| Formula | System | Method | Remark | C_Q (e²qQ/h) of ¹⁷O [MHz] |
|---|---|---|---|---|
| am-InGaZnO<sub>4</sub> | O atom (bonded to 2 In, 1 Ga and 1 Zn; 3.57 Å from the defect) at interstitial H (charge +1; as a hydroxyl; nearest metals Ga at 2.4 Å, Ga at 2.7 Å, Zn at 2.7 Å, Ga at 2.8 Å and Ga at 3.2 Å) | HSE06 on r2SCAN geometries | such values missed their lab check; a learned potential made the glass; includes a lasting rearrangement of the glass | -2.96 |
| amorphous gallium zinc oxide with an atomic Ga:Zn ratio of 1:1 | O atom (bonded to 3 Ga; 2.38 Å from the defect) (the lower in coupling of 2 such) at interstitial H (charge -1; as a hydroxyl; nearest metals Ga at 2.4 Å, Zn at 2.4 Å, Ga at 2.7 Å, Ga at 2.8 Å and Ga at 2.8 Å) | LAK on r2SCAN geometries | such values missed their lab check; a learned potential made the glass; metals trap two of the electrons, and in HSE06 such forms are almost never as stable as charge +1; includes a lasting rearrangement of the glass | 4.57 |